Calculated properties

| Compound | Symmetry | Case | Functional | Result |
|---|---|---|---|---|
| ZrCl₄ | P2/c | -1% uniaxial strain along [100] | PBE+D3(BJ) | distance from chlorine to the furthest atom in its first coordination sphere 2.680 angstrom; mean strain normal to the load axis 0.288 % |
| FeOCl | P2/c | -1.5% uniaxial strain along [100] | rVV10 | distance from chlorine to the furthest atom in its first coordination sphere 2.365 angstrom; mean strain normal to the load axis 0.538 % |
| GaCl₂ | Pnna | +1.5% biaxial strain in the (001) plane | PBEsol | distance from chlorine to the furthest atom in its first coordination sphere 2.194 angstrom; perpendicular strain ε_⊥ along the (001) normal -0.827 % |
| In₄P₃Cl₃ | P-1 | +1% biaxial strain in the (001) plane | PBE+D3(BJ) | distance from chlorine to the furthest atom in its first coordination sphere 2.880 angstrom; perpendicular strain ε_⊥ along the (001) normal -0.581 % |
| demicheleite-(Cl) (BiSCl) | - | +1% biaxial strain in the (001) plane | r2SCAN+D3(BJ) | distance from chlorine to the furthest atom in its first coordination sphere 2.904 angstrom; perpendicular strain ε_⊥ along the (001) normal -1.520 % |
| orthorhombic CaCl₂ | Pnnm | -2% biaxial strain in the (100) plane | PBEsol | distance from chlorine to the furthest atom in its first coordination sphere 2.718 angstrom; perpendicular strain ε_⊥ along the (100) normal 2.344 % |
| Ag₂H₂PCl | Pm | -1% biaxial strain in the (100) plane | PBE+D3(BJ) | distance from chlorine to the furthest atom in its first coordination sphere 1.414 angstrom |
| InVP₂Cl₂ | Pm | -1% biaxial strain in the (100) plane | rev-vdW-DF2 | distance from chlorine to the furthest atom in its first coordination sphere 2.493 angstrom; perpendicular strain ε_⊥ along the (100) normal 1.360 % |
| CrCl2 | Pnn2 | - | PBEsol | distance from chlorine to the furthest atom in its first coordination sphere 2.357 angstrom |
| ordered CuCl₀.₂₅I₀.₇₅ | Cm | at 1 GPa | PBEsol | distance from chlorine to the furthest atom in its first coordination sphere 2.388 angstrom; volumetric change -1.941 % |
| Mg2ZnCl6 | C2/m | -2% biaxial strain in the (001) plane | PBE+D3(BJ) | distance from chlorine to the furthest atom in its first coordination sphere 2.477 angstrom; perpendicular strain ε_⊥ along the (001) normal 1.237 % |
| ordered RbCuCl₁.₅Br₁.₅ | Cm | -1% uniaxial strain along [100] | PBEsol | distance from chlorine to the furthest atom in its first coordination sphere 2.498 angstrom |
| ZnGaS₂Cl | P2/m | at 1.5 GPa | PBE | distance from chlorine to the furthest atom in its first coordination sphere 2.665 angstrom; volumetric change -3.696 % |
| VBrCl | Cm | at 2 GPa | PBE+D3(BJ) | distance from chlorine to the furthest atom in its first coordination sphere 2.458 angstrom; volumetric change -6.529 % |
| AlCl₃ | C2/m | +2% biaxial strain in the (001) plane | PBE+D3(BJ) | distance from chlorine to the furthest atom in its first coordination sphere 2.345 angstrom; perpendicular strain ε_⊥ along the (001) normal -0.531 % |